β-zirconium nitride chloride, 1.5 GPa / PBE+D3(BJ) / εs 12.5
zinc(II) selenide, uniaxially strained by +1% along [111] / DFT-PBEsol (remark: doubtful) / εs 10.4; vs experiment: unstrained ZnSe (F-43m): static permittivity 9.2 (300 K)